## V2Ru3As2 [R3m]
r2SCAN meta-GGA results
bulk modulus B$_0$: 206 GPa

## KIn(BF$_4$)$_2$ [P-3]
r²SCAN + spin-orbit coupling results
SOC-corrected r2SCAN band gap: 5.27 eV

## RuIr3O8 [Immm]
r2SCAN meta-GGA results
real part of the dielectric constant at a wavelength of 633 nm: -1.3
dielectric loss factor ε″ at 633 nm wavelength: 4.5

## trigonal lithium hexafluorozirconate
r2SCAN meta-GGA results
Li–F nearest-neighbor distance: 2.01 Å
Zr–F nearest-neighbor distance: 2.02 Å

## intermetallic RhPdGa$_2$ [P4/mmm]
r2SCAN meta-GGA results
⟨q$_{Bader}$⟩(Rh): -0.60 e
⟨q$_{Bader}$⟩(Pd): -0.57 e
⟨q$_{Bader}$⟩(Ga): 0.59 e

## La8IrCu2 [C2/m]
r2SCAN meta-GGA results
E$_f$: -0.2 eV atom⁻¹

## Mn3FeO8 [R-3m]
r²SCAN+U+rVV10 results
B/G ratio: 1.59
speed of longitudinal sound waves: 5.62 km/s
transverse wave speed c$_T$: 3.28 km/s
mean sound velocity v$_m$: 3.64 km/s
Debye temperature θ$_D$: 497 K
κ$_{min}$: 1.4 W/(m K)

## intermetallic MgNiRuIn [F-43m]
r2SCAN meta-GGA results
ħω_p: 4.94 eV
rms Fermi velocity ⟨v_F²⟩^(1/2): 5.69 ×10⁵ m/s
λ × ρ$_0$: 12.1 ×10⁻¹⁶ Ω m²

## Ac$_5$O$_4$(SeO$_3$)$_2$Cl$_3$ [C2/m]
r2SCAN meta-GGA results
principal component of the electric field gradient at the selenium site: -36.3 ×10²¹ V/m²
selenium electric field gradient (EFG) asymmetry parameter: 0.10

## Sc5Rh6Sn [Immm]
r2SCAN meta-GGA results
principal component of the electric field gradient at the tin site: 1.72 ×10²¹ V/m²
tin electric field gradient (EFG) asymmetry parameter: 0.01

## intermetallic LaRu$_2$Ga$_2$ [I4/mmm]
r2SCAN meta-GGA results
ħω_p: 3.64 eV
rms Fermi velocity ⟨v_F²⟩^(1/2): 3.72 ×10⁵ m/s
λ × ρ$_0$: 14.8 ×10⁻¹⁶ Ω m²
plasma frequency along the direction where it is lowest: 3.31 eV
Drude plasma energy (maximum over directions): 4.24 eV
product of resistivity and electron mean free path along the most favourable axis: 11.8 ×10⁻¹⁶ Ω m²

## Ba$_2$BiFeO$_5$ (barium bismuth iron oxide) [Cmc2$_1$]
r²SCAN+U shifted to the HSE06 gap results
direct absorption onset at α = 1 μm⁻¹: 3.51 eV
calculated absorption onset energy minus bandgap: 0.15 eV
direct absorption onset at α = 10 μm⁻¹: 3.98 eV
direct optical absorption coefficient α at λ = 589 nm: 0.00 per μm
theoretical maximum power conversion efficiency of a 0.5 μm thick solar cell from direct absorption: 1.2 %

## PuSF [P4/nmm]
r2SCAN meta-GGA results
real part of the dielectric constant at a wavelength of 633 nm: 5.8
dielectric loss factor ε″ at 633 nm wavelength: 1.2

## KSrTaS$_4$ (potassium strontium tantalum sulfide) [P2$_1$/m]
r²SCAN+rVV10 results
3p orbital population per K atom (occupied states): 6.0
barycentre of the filled part of the K 3p band referenced to the valence band edge E$_v$: -12.65 eV
5d orbital population per Ta atom (occupied states): 3.7
3p orbital population per S atom (occupied states): 4.8
barycentre of the filled part of the S 3p band referenced to the valence band edge E$_v$: -1.64 eV

## intermetallic Sc$_2$Rh$_4$ZnAl [P4/mmm]
r2SCAN meta-GGA results
reflectivity at 450 nm: 43 %
reflectivity at 550 nm: 46 %
reflectivity at 633 nm: 61 %
reflectivity at 650 nm: 60 %

## barium iron niobate [P-3m1]
r²SCAN+U results
hull distance: 22 meV atom⁻¹
crystallographic density D$_x$: 6.23 g/cm³